{"compound": "MnV₃O₆ (manganese vanadium oxide)", "space_group": "P1, #1", "method": "r2SCAN+U", "calculated band gap [eV]": 0.54}
{"compound": "Fe₃V₂O₈ (iron vanadium oxide)", "space_group": "Cmce, #64", "method": "r2SCAN+U", "calculated band gap [eV]": 1.48}